crystal & symmetry & case & theory & remark & result \\
\hline
ZnInGaO$_{4}$ (indium gallium zinc oxide) & R3m & Ge$_{\mathrm{Zn}}$ & r2SCAN & - & minimum Ge–O interatomic distance in charge state +2 1.80 Å; Ge displacement from the ideal lattice site, charge state +2 0.06 Å \\
crystalline MgF$_{2}$ & P42/mnm & etch reaction MgF2(s) + NH3(g) → MgF2(NH3)(g) & r2SCAN+rVV10 & - & ΔE$_{overall}$ per atom removed 3.09 eV \\
N on O's site in amorphous In-Ga-Zn oxide (In:Ga:Zn = 3:1:2) & - & at an O site originally bonded to Ga at 1.88 Å, Zn at 2.01 Å, In at 2.10 Å, In at 2.16 Å & DD-PBE0 & a learned potential made the glass; not checked against measurements, and a related check on crystals missed; a single hole may be bound too weakly; one site in one model; may include the glass's own relaxation & donor ionization energy (+1/0) 0.04 eV; charge-state transition level (0/−1) under the CBM 1.46 eV; charge-state transition level (+1/0) referenced to the VBM 2.90 eV; acceptor ionization energy (0/−1) 1.49 eV \\
Mo & Im-3m & jump of one solute Mn atom into a neighboring Mo vacancy, 2.73 Å jump with fractional vector 0.5, 0.5, 0.5 & RPBE & not checked against measurements & energy barrier E$_{b}$ 0.86 eV \\
gas-phase dissociative ionization e⁻ + CuCp(NCMe) → CuCp⁺ + MeCN + 2 e⁻ & - & NCMe: acetonitrile & B2GP-PLYP-D3(BJ)//ωB97X-D3(BJ) & not checked against measurements & thermochemical threshold E$_{th}$(0 K) 9.22 eV \\
OCH$_{3}$-terminated α-cristobalite SiO$_{2}$(101) (4.9 OCH$_{3}$/nm²) & - & reaction OMe* + BuSH → SBu* + MeOH (BuSH = butanethiol), 1.63 nm² cell, gas at 10 Pa & transition-state theory on r2SCAN+rVV10 & this method missed its lab check on sticking probabilities & k$_{B}$ T² d ln k/dT for the reaction from the adsorbed state at 250 °C 1.96 eV; log10 of the forward prefactor in s⁻¹ at 250 °C, with the adsorbed state as the initial state 11.2; log k (base 10, k in s⁻¹) for the surface reaction from the adsorbed state at 250 °C -7.8; log10 k$_{r}$ (reverse reaction, k$_{r}$ in s⁻¹) at 250 °C -2.7; log10 of the reactive sticking coefficient at 250 °C -21.0 \\
cubic yttrium oxide & Ia-3 & N$_{\mathrm{O}}$–H$_{\mathrm{i}}$ complex, charge 0 & r2SCAN & such values missed their lab check, which had only other elements & initial-state Y 3d core-level binding energy shift relative to the pristine crystal for an atom 4.7 Å from the defect center -0.04 eV; initial-state Y 3d core-level binding energy shift relative to the pristine crystal for an atom 4.8 Å from the defect center -0.05 eV; initial-state Y 3d core-level binding energy shift relative to the pristine crystal for an atom 5.5 Å from the defect center -0.05 eV \\
amorphous phase of In-Ga-Zn-O with 2:1:1 cation stoichiometry & - & O atom (neighbours In at 2.08 Å (which has 6 O), In at 2.16 Å (5 O), In at 2.26 Å (5 O), In at 2.26 Å (6 O)), defect-free, quenched sample 3 & r2SCAN & not checked against measurements; a learned potential made the glass & O 1s XPS binding energy shift (initial-state approximation) referenced to the mean of all O sites in the defect-free film 0.19 eV \\